the gas-phase reaction PMe2(NEtMe) → PMe2 + NEtMe by a collision-limit estimate on PBE0-D3(BJ) (remark: not checked against measurements) => log10 of the upper limit to the high-pressure-limit rate constant (s⁻¹) at 200 °C -10.2, log10 of the upper limit to the high-pressure-limit rate constant (s⁻¹) at 300 °C -5.0, log10 of the upper limit to the high-pressure-limit rate constant (s⁻¹) at 400 °C -1.3
the gas-phase reaction B(NiPr2)3 → B(NiPr2)2 + NiPr2 by a collision-limit estimate on r2SCAN-D4//PBE0-D3(BJ) (remark: not checked against measurements) => log10 of the upper limit to the high-pressure-limit rate constant (s⁻¹) at 200 °C -15.4, log10 of the upper limit to the high-pressure-limit rate constant (s⁻¹) at 300 °C -8.8, log10 of the upper limit to the high-pressure-limit rate constant (s⁻¹) at 400 °C -4.1